| crystal | space group | case | functional | remark | result |
|---|---|---|---|---|---|
| tetragonal hafnium silicate (HfSiO₄) | I4₁/amd, No. 141 | Mo_Hf center | HSE06 | - | emission width at 300 K (electron capture at charge +1) 0.81 eV |
| SiMe3(NMe2) adsorbed on bare θ-TaN(0001), ending in Ta | - | coverage 1.12 per nm², reacted: split into SiC4H12N (on Ta), CH2 (on Ta) and H (on Ta), 1 Si-C and 1 C-H bonds opened | rev-vdW-DF2 | the same calculation in r2SCAN+rVV10 missed its lab check; the surface is metastable, as it has a lower form; other products may be lower | reactive adsorption energy from the gas (negative if exothermic) -4.55 eV |
| clean (0001) surface of ruthenium | - | dichlorobis(cyclopentadienyl)hafnium adsorbed on a full inhibitor layer of (dimethylamino)trimethylsilane (bound by SiMe3(NMe2) → SiC5H14N* + ½ H2; 1.9 per nm²), lateral cell area: 1.57 nm² | transition-state theory on r2SCAN+rVV10 | not checked against measurements; with estimated vibrations | log10 of the rate constant of molecular desorption in s⁻¹ (150 °C) 12.2 |
| trigonal Cu₂Al₃ | P3̄m1, No. 164 | paired Cu and Al vacancies | r²SCAN | this method missed its lab check on diffusion in compounds; its lowest form is 2 × Cu vacancy plus Cu on Al's site | effective formation energy (stoichiometric crystal at 300 °C) 0.58 eV |
| amorphous HfO₂ at zero adsorbate coverage | - | reaction Hf* + SiCl4(g) → [1 Si in Hf's place]* + HfCl4(g) at a top Hf atom (originally bonded to 5 O), lateral cell area of 1.19 nm² | r2SCAN+rVV10 | not checked against measurements; one patch of a glass that a learned potential made | reaction energy of the conversion -0.12 eV |
| amorphous SiO2 with 4.1 OH per nm² | - | RuO4 adsorbed on a full inhibitor layer of CF3COOH (bound by CF3COOH + OH* → C2O2F3* + H2O; 3.4 per nm²), 1.45 nm² cell, gas at 10 Pa | transition-state theory on optB88-vdW//r2SCAN+rVV10 | not checked against measurements; one patch of a glass that a learned potential made; the slab has a lower form; with estimated vibrations | log10 of the equilibrium fractional coverage by the intact molecule, ignoring reactions (250 °C) -7.5 |
| CH₃C(CH₃)O* + O* → CH₃C(CH₂)O* + OH* step on the (110) surface of Mo | - | - | rev-vdW-DF2 | - | C-H distance in the transition state (breaking bond) 1.54 Å; H-O distance in the transition state (forming bond) 1.18 Å; magnitude of the transition state's imaginary frequency (rigid slab) 1160 cm-1; net Bader charge on the adsorbate in the transition state -1.83 e; zero-point correction to the forward barrier -0.15 eV |
| wurtzite zinc oxide | - | P_Zn center, 1E20 defects/cc, defect charge +3, free-carrier scattering off | r2SCAN + T-matrix and Boltzmann transport | this method missed its lab check on dopants that give free carriers | mean phonon-defect scattering rate from the mass change alone (1.5 THz) 0.23 ns⁻¹; mean phonon-defect scattering rate from the mass change alone (2 THz) 0.73 ns⁻¹; mean phonon-defect scattering rate from the mass change alone (3 THz) 7.3 ns⁻¹; mean phonon-defect scattering rate from the mass change alone (4 THz) 19 ns⁻¹ |
| hexagonal vanadium nitride (VN) | P6̄m2, No. 187 | Co_N center, chemical potentials bounded by the elemental phases or spontaneous vacancy formation, competing compounds not considered | PBEsol on r2SCAN geometries | not checked against measurements | solution energy (V-rich, Co from bulk Co) 4.87 eV; solution energy (N-rich, Co from bulk Co) 7.63 eV |
| clean Si-Co-Si trilayer-terminated CoSi₂(111) | - | Cl atom (in Cl3Hf; bonded to Hf) of reacted HfCl4 (split into Cl3Hf (on Co and Si) and Cl (on Co and Si)), adsorbed at an areal density of 0.91/nm² | PBEsol ΔSCF on r2SCAN+rVV10 geometries | not checked against measurements; other products may be lower | core-level Cl 2p3/2 binding-energy shift (relative to Cl bonded to Hf in gaseous HfCl4, after adding the adsorbate-free surface's work function) -2.56 eV |
| formation of RhHCl₂(CO) from RhCl(CO) and HCl by gas-phase oxidative addition | - | - | PBE0-D3(BJ)//ωB97X-D3(BJ) | the same calculation in ωB97M-V missed its lab check on activation energies | activation enthalpy at 298 K (from separated reactants, triplet path) 35.6 kJ/mol |
| isolated slab with 6 metal-atom layers built from bulk ferroelectric Pca21 Hf₀.₅Zr₀.₅O₂ in the (010) orientation | - | P ∥ c, alternating Hf/Zr planes, 4 H₂O(ads)/27 Å² on each face | r2SCAN on r2SCAN+rVV10 geometries | the same calculation in r2SCAN+rVV10 missed its lab check | surface energy (mean of both faces, relative to the crystal and free H2O at 0 K) -0.88 J/m2; energy change from the bare film (per H2O taken up, negative if favorable) -1.177 eV |
| substitutional Al on the Ni site of the Σ9(221)[11̄0] symmetric tilt grain boundary in CsCl-type NiAl | - | 1.35 at/nm² of solute | PBEsol + Landauer transport | the same calculation in r2SCAN missed its lab check on pure metals' clean boundaries; a lower structure may exist; may not be converged | specific resistance added to the clean boundary's -0.040 fΩ m²; specific resistance 1.03 fΩ m²; mean electron reflection probability 52.2 %; Landauer conductance per area 0.5086 ×10¹⁵ S/m² |
| the gas-phase reaction YCl2(NEtMe) → YCl2 + NEtMe | - | - | a collision-limit estimate on r2SCAN-D4//PBE0-D3(BJ) | not checked against measurements | log10 of an upper bound on the high-pressure rate constant in s⁻¹ (200 °C) -19.0; log10 of an upper bound on the high-pressure rate constant in s⁻¹ (300 °C) -12.3; log10 of an upper bound on the high-pressure rate constant in s⁻¹ (400 °C) -7.6 |
| one Mn atom on a free-standing graphene monolayer with a divacancy and 4 substitutional N at its rim | - | - | r2SCAN+rVV10 | this method missed its lab check | binding energy (at its deepest site, against the free atom, positive if bound) 6.68 eV; energy relative to bulk Mn (at its deepest site) -3.23 eV; energy relative to an adatom on the pristine sheet (at its deepest site) -6.27 eV |
| the aqueous cleavage of the Si-O bond of Si(OH)3-OSiH3 (a cluster model of SiO2) by OH⁻ | - | 3 further explicit waters, etchant at 1 mol/L, associative path | r2SCAN-D4/SMD//B3LYP-D4 | this method missed its lab check | Gibbs energy of the reactant complex relative to the separated reactants (25 °C) -23.8 kJ/mol; Gibbs energy of the first transition state relative to the separated reactants (Si-O forms and H transfer, 25 °C) 34.0 kJ/mol; Gibbs energy of the intermediate relative to the separated reactants (adduct, 25 °C) 6.5 kJ/mol; Gibbs energy of the second transition state relative to the separated reactants (Si-O breaks, 25 °C) 26.5 kJ/mol; Gibbs energy of the product complex relative to the separated reactants (25 °C) -24.8 kJ/mol |
| wurtzite GaN | P63mc | Ge on Ga's site next to a vacancy of Ga, charge -1, spin 1/2, about Cs symmetry, nucleus: N with 3 Ga at 1.85 to 1.86 Å, 3.49 Å from the atom with the most spin, mean of 2 alike | HSE06 | - | net p spin on the atom (in its PAW sphere) 0.018 electrons |
| a-InGaZnO₄ (cooled at 3 K/ps) with interstitial O | - | at a site where it rests at charge 0 as a peroxide ion, with O bonded to Zn at 1.97 Å, Ga at 2.11 Å, In at 2.29 Å, and O bonded to Zn at 2.08 Å, Zn at 2.14 Å | DD-PBE0 | a learned potential made the glass; not checked against measurements, and a related check on crystals missed; a single hole may be bound too weakly; one site in one model; includes a lasting rearrangement of the glass | transition level below conduction band (0/-1) 1.23 eV; transition level above valence band (0/-1) 2.30 eV |
| HF₂⁻ attack on Si(SiH₃)F₂-H (a cluster representing silicon) with Si–H cleavage in water | - | plus 3 explicit H2O, etchant conc. 1 M, proceeding associatively | ωB97M-V/SMD//B3LYP-D4 | this method missed its lab check; the change with temperature is unreliable | Gibbs energy barrier at 80 °C (largest rise from the reactants or any minimum reached first) 40.3 kJ/mol; log10 of the Eyring rate per bond in s⁻¹ (80 °C, 1 mol/L of etchant) 6.9 |
| lone Mo adatom on 1.5% biaxially compressed Cu(100) | - | - | transition-state theory on PBEsol with r2SCAN+rVV10's prefactor | not checked against measurements | rate per path of hopping in the easiest direction (25 °C) 1900 s⁻¹; rate per path of hopping in the easiest direction (100 °C) 130000 s⁻¹; rate per path of hopping in the easiest direction (250 °C) 1.6e+07 s⁻¹; rate per path of hopping in the easiest direction (400 °C) 2.3e+08 s⁻¹ |
| the gas-phase dissociative ionization e⁻ + C3F6 → CF2CFCF2 + F⁺ + 2 e⁻ | - | parent molecule: hexafluoropropene | ωB97M-V//ωB97X-D3(BJ) | - | thermochemical threshold energy at 0 K 22.47 eV |
| bare (0001) β-Si₃N₄ | - | surface N atom (bonded to H and 2 Si; 0.3 Å below the adsorbate-free surface's top heavy atom) beside reacted EtOH (split into C2H5O (on Si) and H (on N)), adsorbed at an areal density of 0.67/nm² | PBEsol ΔSCF on r2SCAN+rVV10 geometries | its lab check passed, but had no case like this; the surface is metastable, as it has a lower form; other products may be lower | core-level N 1s binding energy (from the vacuum level of the adsorbate-free surface, calibrated to one measured line) 403.51 eV; core-level N 1s binding-energy shift (relative to the substrate's own line) 0.69 eV |
| Co lattice-matched in-plane to an Pt(111) substrate | - | 2 ML film | r2SCAN+rVV10 | the slab's magnetism may be an artefact | work function 4.32 eV; shortest distance from the first layer to substrate Pt 2.60 Å; Bader charge per atom of the first layer 0.28 e; magnitude of the top layer's Hirshfeld spin moment per atom 2.01 μB; top layer's d-band centre relative to the Fermi level -1.85 eV |
| amorphous 1:1:4 indium-gallium-zinc oxide | - | O atom (bonded to 2 In, 1 Ga and 1 Zn; 3.92 Å from the defect) at an O vacancy holding one H (charge -1; as H on metal; the missing O was bonded to 1 Ga and 2 Zn; nearest metals Ga at 1.9 Å, Zn at 2.0 Å, Zn at 2.5 Å, Zn at 3.5 Å and Zn at 3.6 Å) | HSE06 on r2SCAN geometries | such values missed their lab check; a learned potential made the glass; metals trap two of the electrons, and in HSE06 such forms are almost never as stable as charge +1; includes a lasting rearrangement of the glass | quadrupole coupling C_Q of ¹⁷O 3.37 MHz |